Relaxed structures from a DFT study of a free-standing 1.24 nm thick (10-10) film of Ta2N (P-3m1); 14 atomic layers, both faces Ta-terminated and cut 0.89 Å above the next Ta layer

They can include metastable forms, forms that only their symmetry keeps from distorting, and reference structures, such as a clean host or a free molecule. Many lattices were held, and may come from another functional.

A film (4 N and 10 Ta atoms), relaxed in PBEsol:
14
Lattice="3.0754 0 0 0 4.8955 0 0 0 26.5" pbc="T T F"
Ta 1.538 1.287 7.663
Ta 0 3.573 8.414
N 1.538 4.854 9.27
Ta 0 1.254 10.163
Ta 1.538 3.668 11.065
N 0 0.002 11.942
Ta 1.538 1.259 12.79
Ta 0 3.636 13.71
N 1.538 4.893 14.558
Ta 0 1.228 15.435
Ta 1.538 3.641 16.337
N 0 0.042 17.23
Ta 1.538 1.322 18.086
Ta 0 3.609 18.837

A film (4 N and 10 Ta atoms), relaxed in r2SCAN:
14
Lattice="3.0754 0 0 0 4.8955 0 0 0 26.5" pbc="T T F"
Ta 1.538 1.234 7.598
Ta 0 3.509 8.374
N 1.538 4.833 9.234
Ta 0 1.246 10.136
Ta 1.538 3.648 11.051
N 0 4.89 11.935
Ta 1.538 1.269 12.781
Ta 0 3.627 13.719
N 1.538 0.006 14.565
Ta 0 1.247 15.449
Ta 1.538 3.649 16.364
N 0 0.063 17.266
Ta 1.538 1.386 18.126
Ta 0 3.661 18.902

A film (4 N and 10 Ta atoms, net moment 1 μB), relaxed in r2SCAN:
14
Lattice="3.0754 0 0 0 4.8955 0 0 0 26.5" pbc="T T F"
Ta 1.538 1.223 7.591
Ta 0 3.511 8.382
N 1.538 4.833 9.235
Ta 0 1.247 10.133
Ta 1.538 3.648 11.053
N 0 4.893 11.932
Ta 1.538 1.269 12.782
Ta 0 3.627 13.718
N 1.538 0.003 14.568
Ta 0 1.247 15.447
Ta 1.538 3.648 16.367
N 0 0.062 17.265
Ta 1.538 1.385 18.118
Ta 0 3.673 18.909
